* LuFe4Ge2 [Pnnm]: r2SCAN meta-GGA minimum matching area on MgO(001) within 2% lattice mismatch 133 Å², in-plane strain for the best simple epitaxial match to (001)-oriented MgO 10.5 %